Calculated properties

AlIn$_4$PAs$_4$ in #8, (001)-plane biaxial strain: -1% by r2SCAN → longest distance from P to its first shell of neighbours 2.571 Å, strain normal to the (001) plane 0.887 %
Nb$_2$Co$_2$Mn$_2$O$_9$ in #1 by r2SCAN → largest spin moment on one atom 4.450 μB